DFT results

the reaction SiH3OC(CH3)(CHC(CH3)(O))* → acac* + SiH3* on Mo(110), acac: acetylacetonate by rev-vdW-DF2 (remark: it probably has a faster way to split) → O-Si distance in the transition state (breaking bond) 2.23 Å, magnitude of the transition state's imaginary frequency (rigid slab) 135 cm-1, net Bader charge on the adsorbate in the transition state -1.95 e, zero-point correction to the forward barrier -0.05 eV